Crystal	Space group	System	Method	Remark	Equilibrium activation energy for diffusion by the Mo vacancy mechanism, relative to its most stable site (Mo-rich limit) [eV]	Activation energy for Mo-vacancy-mediated diffusion at equilibrium under Si-rich conditions, referenced to the most stable site [eV]
Mo3Si (trimolybdenum silicide)	Pm-3n	calcium impurity atoms dissolved, element-rich limits at μi = μi(pure element) or where a vacancy formation energy reaches zero, other compounds neglected	r2SCAN	this method missed its lab check	4.86	4.42